First-principles data

vanadium monotelluride (VTe) (No. 63), +1.2% axial strain in the [100] direction; SevenNet-0 (machine-learned potential) (remark: doubtful: it relaxed to a cell whose proportions differ from the given one's by over 8%); energy relative to the unstrained cell 0.587 meV/atom; uniaxial stress, positive in tension 0.732 GPa
stannite Cu2HgSiTe4, -1% axial strain in the [100] direction; DFT-PBEsol; energy relative to the unstrained cell 0.359 meV/atom; uniaxial stress, positive in tension -0.404 GPa